First-principles data

hexagonal Fe3In2GaO9 [P6_3/mcm] | r²SCAN+U, by a search for non-collinear orders | net magnetic moment (non-collinear calculation) 0.00 μB per formula unit
tetragonal MnNi4Be2Ga [P4/mmm] | LDA, by a search for non-collinear orders | net magnetic moment (non-collinear calculation) 0.00 μB per formula unit
cubic CaCu3Tc4O12 [Im-3] | r²SCAN+U+rVV10, by a search for non-collinear orders | net magnetic moment (non-collinear calculation) 1.64 μB per formula unit
NiAs-type CrSe | r²SCAN+rVV10, by a search for non-collinear orders | net magnetic moment (non-collinear calculation) 2.24 μB per formula unit
Li4Mn3Sn2O9 [P63cm] | r²SCAN+U, by a search for non-collinear orders | net magnetic moment (non-collinear calculation) 0.00 μB per formula unit
cubic Ti6Mn23 [Fm-3m] | r²SCAN, by a search for non-collinear orders | net magnetic moment (non-collinear calculation) 26.79 μB per formula unit
orthorhombic Er4Mn3Ni13B4 [Amm2] | LDA, by a search for non-collinear orders (remark: 4f moments left out) | net magnetic moment (non-collinear calculation) 0.00 μB per formula unit
BaFe3AsO7 [R-3m] | r²SCAN+U, by a search for non-collinear orders | net magnetic moment (non-collinear calculation) 0.00 μB per formula unit
CaMn3O4 [Pmn21] | r²SCAN, by a search for non-collinear orders | net magnetic moment (non-collinear calculation) 0.37 μB per formula unit
trigonal MnZrN2 [P3m1] | r²SCAN, by a search for non-collinear orders | net magnetic moment (non-collinear calculation) 0.00 μB per formula unit
tetragonal NaCa3MgAlIr2O12 [I4_1/a] | r²SCAN, by a search for non-collinear orders | net magnetic moment (non-collinear calculation) 0.66 μB per formula unit
La4Tc3O10(OH)4 [C2] | r²SCAN+rVV10, by a search for non-collinear orders | net magnetic moment (non-collinear calculation) 0.00 μB per formula unit